First-principles data

| Formula | Case | Theory | Remark | Result |
|---|---|---|---|---|
| CN adsorbed on Al/Ir-terminated IrAl(110) | 1.02 nm² cell | optB88-vdW//rev-vdW-DF2 | not checked against measurements; at best metastable in rev-vdW-DF2; a forced packing, past saturation | Ē_f per adsorbate (θ = 12.7 nm⁻², zero of energy: CH4(g), NH3(g), H2(g)) 3.17 eV |
| OH⁻-induced splitting of the Si–N bond of the water-solvated silicon nitride cluster Si(NHSiH3)2(NH2)-NH2 | 3 further explicit waters, etchant at 1 mol/L, associative path | PBE0-D3(BJ)/SMD//B3LYP-D4 | this method missed its lab check; ωB97M-V's Si-N barriers are far below those from measured etch rates | Gibbs energy of activation at 25 °C taken as the largest increase from the reactants or any preceding minimum 62.4 kJ/mol; log10(k_Eyring/s⁻¹) per bond at 25 °C with 1 mol/L etchant 1.9 |